{"compound": "N on O's site in amorphous In-Ga-Zn oxide (In:Ga:Zn = 1:3:2)", "system": "at an O site originally bonded to Ga at 1.82 Å, Ga at 1.88 Å, Zn at 1.94 Å", "method": "HISS", "remark": "a learned potential made the glass; not checked against measurements, and a related check on crystals missed; one site in one model", "reaction energy of filling the O vacancy (negative if favourable) (from ½N2, charge 0 when empty and -1 when filled, Fermi level at the conduction band minimum) [eV]": -0.39, "reaction energy of filling the O vacancy (negative if favourable) (from ½N2, charge +2 when empty and -1 when filled, Fermi level at the conduction band minimum) [eV]": -2.66}
{"compound": "Sc-substituted m-phase ZrO2 (P21/c) with a Sc cation fraction of 6.25% and a compensating O-vacancy fraction of 1.56%", "system": "zero external stress, random alloy modelled by one Zr30Sc2O63 SQS", "method": "r2SCAN+rVV10", "effective coordination number of Sc": 6.2, "mean bond length of Sc [Å]": 2.129, "effective coordination number of Zr": 6.6, "mean bond length of Zr [Å]": 2.138, "effective coordination number of O": 3.4, "mean bond length of O [Å]": 2.139}
{"compound": "a-Al2O3 with an OH site density of 7.2 sites/nm²", "system": "(dimethylamino)trimethylsilane adsorbed, 1.11 nm² periodic slab, gas held at 10 Pa", "method": "transition-state theory on HSE06-D3(BJ)//r2SCAN+rVV10", "remark": "not checked against measurements; one patch of a glass that a learned potential made; the slab has a lower form", "log10 of the equilibrium fractional coverage by the intact molecule, ignoring reactions (250 °C)": -6.2}
{"compound": "the gas-phase dissociative ionization e⁻ + GeOF → GeF + O⁺ + 2 e⁻", "method": "r2SCAN-D4//ωB97X-D3(BJ)", "remark": "not checked against measurements", "thermochemical threshold energy at 0 K [eV]": 17.96}
{"compound": "AlF on Al-terminated Al3Ti(110)", "method": "optB88-vdW//rev-vdW-DF2", "remark": "the same calculation in rev-vdW-DF2 missed its lab check", "adsorption energy (negative if bound) [eV]": -1.77, "formation energy (against Al(s), HF(g) and H2(g)) [eV]": -1.92}
{"compound": "amorphous mixed oxide of indium, gallium and zinc in the atomic proportions 1:1:4", "system": "O atom (neighbours Zn at 1.90 Å (which has 4 O), Zn at 1.91 Å (4 O), Zn at 1.92 Å (4 O); 3.19 Å from the defect) at an O vacancy holding one H (charge +1; as H on metal; the missing O was bonded to 1 Ga and 2 Zn; nearest metals Ga at 1.7 Å, Zn at 1.9 Å, Zn at 2.9 Å, Ga at 3.4 Å and Zn at 3.4 Å)", "method": "LAK ΔSCF on r2SCAN geometries", "remark": "not checked against measurements; a learned potential made the glass; without the cell's charged background, about 0.2 eV higher per unit of positive charge", "core-level O 1s binding-energy shift (relative to its element's mean in the defect-free film) [eV]": -0.81}
{"compound": "gaseous Ir(CO)", "system": "name: carbonyliridium", "method": "ωB97M-V without VV10//ωB97X-D3(BJ)", "remark": "not checked against measurements", "mean static electronic polarizability [Å³]": 8.48}
{"compound": "B3 aluminum arsenide", "system": "Bi atom occupying an As lattice site", "method": "r2SCAN with HSE06 band edges", "remark": "a further charge may be stable", "only stable charge [e]": 0.00}
{"compound": "wurtzite-structure GaN with 4.17% of its cation sites occupied by Y", "system": "zero external stress, random alloy modelled by one Ga46Y2N48 SQS", "method": "r2SCAN+rVV10", "mean Born effective charge of Ga (perpendicular to c) [e]": 2.64, "mean Born effective charge of Ga (along c) [e]": 2.77, "mean Born effective charge of Y (perpendicular to c) [e]": 3.22, "mean Born effective charge of Y (along c) [e]": 3.46, "mean Born effective charge of N (perpendicular to c) [e]": -2.67, "mean Born effective charge of N (along c) [e]": -2.80}
{"compound": "gaseous TiH2F⁺", "system": "triplet, rearranged, cation of: fluorodihydridotitanium", "method": "ωB97X-D3(BJ)", "harmonic wavenumber (mode 1 of 6 in ascending order) [cm-1]": 171, "harmonic wavenumber (mode 2 of 6 in ascending order) [cm-1]": 337, "harmonic wavenumber (mode 3 of 6 in ascending order) [cm-1]": 620, "harmonic wavenumber (mode 4 of 6 in ascending order) [cm-1]": 770, "harmonic wavenumber (mode 5 of 6 in ascending order) [cm-1]": 977, "harmonic wavenumber (mode 6 of 6 in ascending order) [cm-1]": 4059}
{"compound": "the gas-phase dissociative ionization e⁻ + SeMe(vinyl) → Se(vinyl)⁺ (rearranged) + CH3 + 2 e⁻", "method": "PBE0-D3(BJ)//ωB97X-D3(BJ)", "remark": "not checked against measurements; a ground state's spin is unsure", "thermochemical threshold energy at 0 K [eV]": 11.06}
{"compound": "non-crystalline InGaZnO4 formed by cooling at 270 kelvin per picosecond", "system": "Ga atom (bonded to 4 O; to 5 O without the defect; 2.35 Å from the defect) at an O vacancy (charge 0; the missing O was bonded to 1 In, 2 Ga and 1 Zn; nearest metals Ga at 1.5 Å, Zn at 1.7 Å, Ga at 2.4 Å, In at 2.5 Å and In at 3.5 Å)", "method": "r²SCAN", "remark": "such values missed their lab check; a learned potential made the glass", "quadrupole coupling C_Q of ⁷¹Ga [MHz]": 13.5, "field-gradient asymmetry η": 0.69}